Computed values

Crystal & Symmetry & Method & me* [m_e] \\
\hline
CrAlSe3 & Cmc2_1, no. 36 & LDA & 0.71 \\
Sr2CaPbS4 & P2/m, no. 10 & r²SCAN & 0.48 \\
MgAgCl3 & P-31m & r²SCAN+D4+SOC & 0.48 \\
Ba2Sb2S5 & P2_1/c, no. 14 & r²SCAN+D3(BJ) & 0.59 \\